First-principles data

formula  system  method  remark  result
4H-SiC  $\mathrm{C_{Si}}$-$\mathrm{Ti_{Si}}$ associate, 4H polytype, charge -1, C1 symmetry, local vibrational mode: the 2nd highest of 5, mostly of atoms other than the defect's C, in a phonon gap  r2SCAN  its lab check passed, but had no case like this  isotope shift of the harmonic wavenumber (¹³C in place of ¹²C at the defect's C) -1.4 cm-1; isotope shift of the harmonic wavenumber (¹³C in place of ¹²C at a C 1.66 Å from the defect's C) -10.0 cm-1
GaAs  $\mathrm{N_{As}}$-$\mathrm{Te_{As}}$ associate, charge +1, Cs symmetry, local vibrational mode: the 3rd highest of 3  r2SCAN  -  isotope shift of the harmonic wavenumber (¹⁵N in place of ¹⁴N at the defect's N) -14.0 cm-1